Calculated properties

1. loss of one O atom from adsorbed MoOCl2 to the Mo(111) surface, leaving MoCl2* and O*: RPBE//rev-vdW-DF2 activation energy from the adsorbed reactant 0.35 eV
2. the aqueous cleavage of the Ge-Si bond of Ge(SiH3)(OH)2-SiH3 (a cluster model of SiGe) by F⁻, 3 further explicit waters, etchant at 1 mol/L, associative path: DLPNO-CCSD(T)/CBS//B3LYP-D4 plus ωB97M-V/SMD solvation (remark: this method missed its lab check; the change with temperature is unreliable; ωB97M-V's barriers for Ge and SiGe are far above those from measured etch rates) log₁₀(k_TST/s⁻¹) per bond (80 °C, [etchant] = 1 M) -8.7
3. reduced-density amorphous InGaZnO4 (ρ = 5.53 g cm⁻³), Ga atom (bonded to 4 O; 3.79 Å from the defect) at an O vacancy (charge 0; the missing O was bonded to 1 Ga and 3 Zn; nearest metals Zn at 1.7 Å, Ga at 1.8 Å, Zn at 2.2 Å, Zn at 3.3 Å and Zn at 3.5 Å): LAK on r2SCAN geometries (remark: such values missed their lab check; a learned potential made the glass) C_Q(⁷¹Ga) 12.0 MHz
4. amorphous In-Ga-Zn oxide (In:Ga:Zn = 1:1:4), O atom (bonded to 1 Ga and 3 Zn; 2.92 Å from the defect) at an O vacancy holding one H (charge +1; as H on metal; the missing O was bonded to 4 Zn; nearest metals Zn at 1.9 Å, Zn at 2.1 Å, Zn at 2.4 Å, Zn at 2.8 Å and Zn at 2.9 Å): r2SCAN (remark: not checked against measurements; a learned potential made the glass; without the cell's charged background, about 0.2 eV higher per unit of positive charge; with the core hole its sign may differ) O 1s BE shift (initial state only) vs. mean O BE of the defect-free film -0.11 eV, O 1s BE shift (initial state only, same atom, defective minus pristine) -0.03 eV
5. Au (Fm-3m), freestanding 3.1 nm (111) film, thickness of 13 atomic planes: RPBE on rescaled r2SCAN geometries (remark: this method missed its lab check on elements' work functions) workfunction ϕ 4.96 eV
6. wurtzite ZnO, vacant O site next to H at an interstitial site, M_tot = 0 μ_B at q = +3, M_tot = 1 μ_B at q = +2, metastable state at q = +3: HISS (remark: one charge is never the lowest (negative U); the pair isn't bound at some charges; one vibration describes it poorly; from an extrapolated curve; such values missed their lab check) S (q = +2, from the q = +3 geometry) 61
7. CH3C(CH3)CH3/RuSi(110) (CsCl-type, Ru/Si-terminated): optB88-vdW//rev-vdW-DF2 (remark: the same calculation in rev-vdW-DF2 missed its lab check) formation energy referenced to gas-phase CH4 and H2 2.13 eV
8. an N vacancy near the interface of Al2O3 on GaN(0001), 6.2 Å into the GaN from interface 2, the N face, (000-1), of GaN against Al2O3, at a site bonded to 4 Ga: HISS (remark: one site in one model; the same calculation in HSE06 missed its lab check) effective Hubbard correlation energy U of the defect at charge +2 -0.05 eV, effective Hubbard correlation energy U of the defect at charge +1 2.76 eV, effective Hubbard correlation energy U of the defect at charge 0 0.08 eV
9. gaseous CClI2⁺, singlet, cation of: chlorodiiodomethyl radical: ωB97X-D3(BJ) C-Cl internuclear distance 1.647 angstrom, center–ligand internuclear distance R(C–I) 2.003 angstrom, Cl-C-I bond angle 120 °, I–C–I interatomic angle 121 °
10. bixbyite In2O3, Zn at an interstitial site, defect charge +2, carrier-phonon scattering not included: r2SCAN + T-matrix and Boltzmann transport (remark: this method missed its lab check on dopants that give free carriers; the defect's scattering is probably a little low; rough, as it's largely extrapolated to long waves) 300 K lattice thermal conductivity at a defect density of 1E21 cm-3 4.38 W/m·K
11. formation of cyclo[CH(SiCl2)CHCHCHCH]* and Cl* from cyclo[CH(SiCl3)CHCHCHCH]* on the Si termination of MnP-type RhSi(011) (lattice constants b < a < c): optB88-vdW//rev-vdW-DF2 (remark: not checked against measurements) reaction energy at infinite separation of the adsorbed species -1.54 eV
12. one Au atom on free-standing monolayer 1H-MoS2 with a vacancy of one Mo and all its six S neighbours, where it lands: r2SCAN+rVV10 Au Bader charge -0.79 e, Hirshfeld spin population of Au, N↑ − N↓ 0.06 Bohr magnetons, net spin moment 1 Bohr magnetons, distance of closest approach between Au and Mo atoms 2.94 angstrom
13. pair of neutral Na and Cr atoms in vacuum, lowest state found, classical two-body scattering using the repulsive portion of V(R), COM collision energy: scalar-relativistic MP2 (remark: not checked against measurements; less sure, as one determinant describes the pair poorly) transport cross section at 100 eV 2.86 Å², transport cross section at 300 eV 1.51 Å², transport cross section at 1000 eV 0.692 Å², transport cross section at 3000 eV 0.312 Å²
14. wurtzite GaN with Sr on 4.17% of the cation sites and Sn on 4.17% of the cation sites, stress-free, one quasi-random Ga44Sr2Sn2N48 cell: HSE06 (remark: this method missed its lab check) theoretical VBM–CBM gap (counting any defect levels) 2.69 eV
15. antiparallel SnS2 bilayer undergoing an interlayer translation from the AbC AcB to the AbC BaC registry, -4% equibiaxial strain, bottom-up stacking notation, uppercase anions: r2SCAN+rVV10 (remark: this method missed its lab check) Frenkel–Kontorova soliton width for a shear wall 4.56 nm
16. bare Cu(111), Br atom (bonded to 3 Cu of the surface; one of 2 alike) of reacted Br2 (split into 2 × Br (on Cu)), coverage 1.14 per nm²: r2SCAN+rVV10 (remark: other products may be lower) length of the shortest bond from bromine to surface copper 2.48 angstrom, longest adsorbate–surface Br–Cu bond 2.52 angstrom, vertical offset Δz from the highest non-H atom of the pre-adsorption surface 2.0 angstrom